crystal	space group	theory	remark	alloy formation enthalpy from the P2/m parent compounds Cd2Sn4S3Se3 and Ge2Sn4S3Se3 [meV/atom]
monoclinic CdGeSn4S3Se3	P2/m	PET-OMat-S (machine-learned potential)	doubtful: the cell and its end members may not have kept one structure	2.444